Computed values

We ran r²SCAN on MgV2P2O10 (C2/m) (+2% uniaxial strain along [010], other dimensions held) and found that its largest on-site spin moment is 1.049 μ_B, its strain energy is 3.671 meV per atom and its applied uniaxial stress (σ > 0 for tension) is 5.434 GPa.
When tetragonal CaCu2Sn2 (#139) is calculated with r²SCAN, the theoretical bandgap energy is 0.00 eV.
When tetragonal Ag2SiTe4Zn (#82) is calculated with vdW-DF-C09, the E_form is 0.01 eV atom⁻¹.
We ran PET-OMat-S (machine-learned potential) on L12 Cu3Ag (Pm-3m) (remark: without LO-TO splitting) and found that its highest Γ-point phonon frequency is 215 cm^-1.
When trigonal GaN2Y (#156) (P = 3 GPa) is calculated with HSE, the theoretical bandgap energy is 2.11 eV.
We ran MACE-MPA-0 (machine-learned potential) on ScAgGa (P-6m2) and found that its isotropic shear modulus μ (Hill approximation) is 41.78 GPa, its aggregate Young's modulus Y (VRH) is 106.5 GPa, its elastic stiffness coefficient c11 is 169.4 GPa, its elastic stiffness coefficient c12 is 71.33 GPa, its elastic stiffness coefficient c13 is 37.26 GPa and its elastic stiffness coefficient c33 is 108.5 GPa.
When FePd2Ni (P2/m) is calculated with GGA-PBEsol, the net spin moment is 1.09 μB per atom.
When ThCr2Si2-type BaPd2As2 (I4/mmm) (at 3 GPa) is calculated with r²SCAN, the volume is 20.5 Å³ per atom.
We ran PET-OMat-S+D3(BJ) (machine-learned potential) on rhombohedral AlCr2O6Y (#146) (100% unlike-species pairs, R3 ordering) and found that its volume is 10.6 Å³ per atom.
When hexagonal manganese carbodiimide (#194) is calculated with HSE (remark: not the ground state), the volume is 11.8 Å³ per atom.
When trigonal CaCl6NaSb (#149) is calculated with HSE, the volume is 28.8 Å³ per atom.
We ran HSEsol on orthorhombic AgCuIn2S4 (#42) and found that its theoretical bandgap energy is 1.02 eV.
We ran r²SCAN on triclinic bismuth niobate (#2) (under biaxial strain of -0.5% in the (010) plane) (remark: doubtful) and found that its electron effective mass is 1.04 m0.
We ran HSE on tetragonal Cs2MgSnTe4 (#121) and found that its E_form is -0.89 eV atom⁻¹.
We ran PET-OMat-S (machine-learned potential) on YAl5As5Se (P1) and found that its E_form is -0.45 eV atom⁻¹.
We ran SevenNet-l3i5 (machine-learned potential) on rhombohedral La2MgO6Sn (#148) and found that its volume is 13.3 Å³ per atom.